Simulation summary

Calculations on the 10 O atoms (those within 4 Å of the defect) at an O vacancy (charge 0; the missing O was bonded to 2 In and 1 Ga; nearest metals Ga at 1.5 Å, In at 1.8 Å, In at 2.5 Å, Ga at 3.4 Å and Zn at 3.5 Å) in amorphous oxide with a metal composition of In:Ga:Zn = 3:1:2 with DFT-r2SCAN (remark: not checked against measurements; a learned potential made the glass) yield an average defect-induced change in the initial-state O 1s binding energy of the same atoms of -0.09 eV.

With HSE06 ΔSCF on r2SCAN geometries, we obtain for an Oᵢ center in β-Si₃N₄ (P6₃/m, No. 176) (charge 0, atom: N with 1 O at 1.52 Å and 3 Si at 1.78 to 1.87 Å, 1.5 Å from the defect) (remark: such values missed their lab check) a N 1s BE shift referenced to the same crystallographic site in the pristine host of 2.38 eV and a N 1s core-level shift with respect to the site-averaged pristine bulk value of 2.48 eV.